Calculated properties

DFT-PBEsol predicts that ordered Ga0.25Al0.75Sb (space group Cm, no. 8) (remark: doubtful) has an average high-frequency dielectric constant of 13.51 and a zero-frequency electronic refractive index (directional average) of 3.676.

DFT-PBEsol predicts that corundum-type In2O3 (space group R-3c) (+1.5% shear strain between [1-100] and [0001]) (remark: doubtful) has an average high-frequency dielectric constant of 5.154 and a zero-frequency electronic refractive index (directional average) of 2.270. Measurements on unstrained In2O3 (Ia-3) find an electronic permittivity of 4.08 (single crystal). Measurements on unstrained In2O3 (cubic, Tl2O3 type, Ia-3) find a refractive index of 2.08 (at 589.3 nm).

PBE+D3(BJ) predicts that Pt2S6Sn (space group P-31m, no. 162) (biaxial ε∥ = +1%, (0001) plane) (remark: doubtful) has an average high-frequency dielectric constant of 11.48 and a zero-frequency electronic refractive index (directional average) of 3.388.

PBE+D4 gives wurtzite AlP (space group P63mc) (+3% uniaxial strain along [1-100], other dimensions held) an average high-frequency dielectric constant of 8.262. Experiment gives unstrained AlP (cubic, F-43m) an electronic permittivity of 7.4.

DFT-PBE gives pyrargyrite (Ag3SbS3) (space group R3c) (at 1.5 GPa) (remark: doubtful) an average high-frequency dielectric constant of 9.722 and a zero-frequency electronic refractive index (directional average) of 3.118. Experimentally, Ag3SbS3 (pyrargyrite, R3c) at ambient pressure has a refractive index of 3.1 (at 589 nm).

DFT-PBE predicts that ordered Sc0.5In0.25Al0.25N (space group Pmmm, no. 47) (remark: doubtful) has an average high-frequency dielectric constant of 9.930 and a zero-frequency electronic refractive index (directional average) of 3.151.

DFT-PBE gives layered hexagonal aluminium nitride (space group P63/mmc, no. 194) (uniaxial strain ∥ [0001]: +1.2%) an average high-frequency dielectric constant of 4.683, a zero-frequency electronic refractive index (directional average) of 2.164 and a double refraction (ne − no) of 0.131. In experiments on unstrained AlN (P63mc), the electronic permittivity is 4.6. In experiments on unstrained AlN (phase not stated), the refractive index is 2.2 (single crystal, approximate, nearly constant over 400-600 nm).

DFT-PBEsol predicts that Cu3NaO2 (space group R-3m, no. 166) (remark: doubtful) has an average high-frequency dielectric constant of 5.988.